GGA-PBE gives Mg4ZnCdO6 (space group Pm, No. 6) (under biaxial strain of +1% in the (001) plane) (remark: doubtful) a reciprocal of the direction-averaged inverse hole effective mass of 1.998 mₑ. r²SCAN gives CsTlHBr (space group P4mm, No. 99) a reciprocal of the direction-averaged inverse hole effective mass of 0.775 mₑ. GGA-PBE gives Cd2SSe (space group R3m, No. 160) (strained +3.6% in shear between [11-20] and [0001]) a reciprocal of the direction-averaged inverse hole effective mass of 0.206 mₑ, a total energy per atom referenced to zero strain of 1.560 meV per atom and a shearing stress of 0.497 GPa. GGA-PBE predicts that ScInGaN3 (space group P3m1, No. 156) (remark: doubtful) has a reciprocal of the direction-averaged inverse hole effective mass of 0.693 mₑ. GGA-PBEsol predicts that Mg5Se4Te (space group I-4m2, No. 119) has a reciprocal of the direction-averaged inverse hole effective mass of 0.709 mₑ. GGA-PBE predicts that Cu3BrI2 (space group Cm, No. 8) (Cm-type ordering) has a reciprocal of the direction-averaged inverse hole effective mass of 0.457 mₑ and a total energy with respect to the Imm2-ordered phase of 2.524 meV per atom. rev-vdW-DF2 predicts that W2Mo2S3Te5 (space group Pm, No. 6) (remark: doubtful: the gap is so narrow that the bands may be inverted) has a reciprocal of the direction-averaged inverse hole effective mass of 0.760 mₑ. GGA-PBEsol gives CsTlCl3 (space group Fm-3m) a reciprocal of the direction-averaged inverse hole effective mass of 0.576 mₑ. GGA-PBEsol gives Mg4SSeTe2 (space group P1, No. 1) (remark: doubtful) a reciprocal of the direction-averaged inverse hole effective mass of 0.599 mₑ. GLLB-SC predicts that matlockite (PbFCl) (space group P4/nmm, No. 129) has a reciprocal of the direction-averaged inverse hole effective mass of 0.927 mₑ. r²SCAN+rVV10 predicts that Ruddlesden–Popper Na2La2Ti3O10 (2 GPa) (remark: doubtful) has a reciprocal of the direction-averaged inverse hole effective mass of 1.538 mₑ. DFT-LDA predicts that SrCa3Zn2N4 (space group Amm2, No. 38) (remark: doubtful) has a reciprocal of the direction-averaged inverse hole effective mass of 0.760 mₑ. DFT-LDA gives Mg3SSeTe (space group Imm2, No. 44) (remark: doubtful) a reciprocal of the direction-averaged inverse hole effective mass of 0.706 mₑ. rev-vdW-DF2 predicts that Sn2HfS5Se (space group P3m1, No. 156) has a reciprocal of the direction-averaged inverse hole effective mass of 0.551 mₑ. DFT-LDA gives AsTaO4 (space group Cmmm, No. 65) a reciprocal of the direction-averaged inverse hole effective mass of 1.729 mₑ. DFT-LDA gives HgZn5Se6 (space group Pm, No. 6) (under biaxial strain of +2% in the (001) plane) a reciprocal of the direction-averaged inverse hole effective mass of 0.174 mₑ, a total energy per atom referenced to zero strain of 7.069 meV per atom and an avg. in-plane stress (+ = tension) of 2.432 GPa. GGA-PBE gives BePb4SSe4 (space group I4mm, No. 107) a reciprocal of the direction-averaged inverse hole effective mass of 0.464 mₑ. DFT-LDA gives KScPb2O6 (space group Amm2, No. 38) (in the unit cell of KScTi2O6) (remark: doubtful) a reciprocal of the direction-averaged inverse hole effective mass of 1.435 mₑ. GGA-PBE gives marcasite-type osmium diphosphide (remark: doubtful) a reciprocal of the direction-averaged inverse hole effective mass of 0.932 mₑ. GLLB-SC predicts that YScTa2O8 (space group P2, No. 3) (under biaxial strain of +1.6% in the (001) plane) (remark: doubtful) has a reciprocal of the direction-averaged inverse hole effective mass of 2.997 mₑ. GGA-PBE predicts that Sr2ZrHfO6 (space group P4/mmm) (remark: doubtful) has a reciprocal of the direction-averaged inverse hole effective mass of 1.300 mₑ. GGA-PBE predicts that CsCdF2I (space group Pmmm) (on the lattice of CsPbF2I) (remark: doubtful) has a reciprocal of the direction-averaged inverse hole effective mass of 1.520 mₑ. GGA-PBE predicts that Sc3InAlN5 (space group Cm, No. 8) has a reciprocal of the direction-averaged inverse hole effective mass of 0.520 mₑ. WC predicts that HfTiO4 (space group P21/c) has a reciprocal of the direction-averaged inverse hole effective mass of 2.524 mₑ. PBE+D3(BJ) predicts that InGaSeS (space group P3m1, No. 156) has a reciprocal of the direction-averaged inverse hole effective mass of 0.213 mₑ. GFN1-xTB (tight binding) predicts that WMoSe4 (space group P-6m2, No. 187) (under biaxial strain of +1.2% in the (0001) plane) has a reciprocal of the direction-averaged inverse hole effective mass of 0.625 mₑ, a total energy per atom referenced to zero strain of 3.019 meV per atom and an avg. in-plane stress (+ = tension) of 2.031 GPa. GGA-PBEsol predicts that GaAlO3 (space group Cm, No. 8) (3 GPa) (remark: doubtful) has a reciprocal of the direction-averaged inverse hole effective mass of 3.342 mₑ. r²SCAN predicts that cubic BZO ((001)-plane biaxial strain: +3%, cell clamped out of plane) (remark: doubtful) has a reciprocal of the direction-averaged inverse hole effective mass of 1.311 mₑ. GGA-PBE predicts that Cd5S3Se2 (space group Cm) (-3% biaxial strain in the (001) plane) has a reciprocal of the direction-averaged inverse hole effective mass of 0.231 mₑ, a total energy per atom referenced to zero strain of 9.408 meV per atom and an avg. in-plane stress (+ = tension) of -1.845 GPa. optB88-vdW predicts that CsCl-type cesium bromide (space group Pm-3m, No. 221) (remark: doubtful) has a reciprocal of the direction-averaged inverse hole effective mass of 1.261 mₑ. rev-vdW-DF2 gives SnGeO2 (space group Cmc2_1, No. 36) a reciprocal of the direction-averaged inverse hole effective mass of 1.008 mₑ. GGA-PBEsol predicts that Sr2ScTaO6 (space group P4/mmm, No. 123) (remark: doubtful) has a reciprocal of the direction-averaged inverse hole effective mass of 1.422 mₑ.